First-principles data

1. interstitial C atom at the Al₃Sc(111) / N-terminated wz-AlN(000-1) coincidence heterointerface, most stable site, solute coverage 1 atom per 1.16 nm², 4:13 coincidence cell, 13.9° rotation, AlN strained 3.2% and 3.2%: r2SCAN meta-GGA (remark: an idealized interface, with no sites tried inside the AlN) d_min(C-Al) at the C solute 2.00 angstrom, d_min(C-Sc) at the C solute 2.24 angstrom, atoms-in-molecules (AIM) charge of the C solute atom -3.16 e, atomic volume of the C solute (Voronoi) 10.5 Å^3